Ta6W5Co (Immm) by DFT-r2SCAN => density 17.41 g/cm³, mean distance to the nearest neighbour 2.758 Å, lattice constant a 4.531 Å, lattice constant b 6.399 Å, lattice constant c 13.58 Å, mean distance from W to its 8 nearest neighbours 2.774 Å
tetragonal Au4Cu (I4/mmm), (101) surface, 11.3 Å film by DFT-PBEsol => density of states within about 0.2 eV of the Fermi level 0.302 states/eV per atom
ZrRh5In4 (P4/mmm) by DFT-r2SCAN => lattice constant a 3.275 Å, lattice constant c 15.61 Å, density 10.57 g/cm³, mean distance to the nearest neighbour 2.781 Å, shortest distance between two atoms 2.774 Å
V6AlGe (Pm-3), Ga substituting for Ge, 1 in 4 by r2SCAN+rVV10 => substitution energy 0.6 eV
monoclinic Ca2F8Rh (C2/m), (100) surface, 9.0 Å film by DFT-HSE06 => surface energy 0.5 J/m2
rhombohedral CoO6PtSr3 (R-3c), Fe(Co), 1 in 4 by DFT-PBEsol (remark: doubtful: the run may have ended in a false, metastable or unconverged electronic or spin state) => largest spin moment on one atom 3.658 μB
monoclinic Br2ISc (C2/m) by rVV10 => hole mass (harmonic mean over directions) 0.665 m_e, shear modulus (Hill average) 8.10 GPa, Young's modulus (Hill average) 21.11 GPa, Poisson's ratio (Hill average) 0.304
monoclinic C5Nb4V (C2/m) by DFT-r2SCAN => density of states within about 0.2 eV of the Fermi level 0.374 states/eV per atom
tetragonal EuFe2Si2 (I4/mmm), Ru(Fe), 1 in 10 by DFT-PBEsol (remark: doubtful) => lattice constant a 3.947 Å, lattice constant c 9.782 Å, mean distance from the doped site to its 4 nearest neighbours 2.325 Å, change in volume per atom 1.279 %
Pb3Hf2SnO9 (P3m1), P substituting for O (site 2 of 3), 1 in 18 by DFT-PBEsol => substitution energy 5.4 eV
CoGa3 (P42/mnm), (100) surface, 12.4 Å film by DFT-PBEsol => density of states within about 0.2 eV of the Fermi level 0.532 states/eV per atom
triclinic AlGaSe3TeZn (P1), Sb(Te), 1 in 5 by DFT-HSE06 => lattice constant a 5.706 Å, lattice constant b 5.738 Å, lattice constant c 6.769 Å, mean distance from the doped site to its 3 nearest neighbours 2.622 Å, change in volume per atom 0.294 %
ZrPt8 (I4/mmm), (110) surface, 11.9 Å film by DFT-PBEsol => density of states within about 0.2 eV of the Fermi level 1.001 states/eV per atom
monoclinic calcium pyroselenite (CaSe2O5) (C2/c), (001) surface, 5.4 Å film by BEEF-vdW (remark: doubtful: it includes the strain energy of another functional's geometry) => surface energy 0.3 J/m2
cubic AuMn4Rh3Sb4 (P-43m) by SevenNet-l3i5 (machine-learned potential) => energy of formation -0.2 eV/atom
orthorhombic Cs2NiPt2Se4 (Fmmm) by DFT-r2SCAN => mean electron mass 1.68 m_e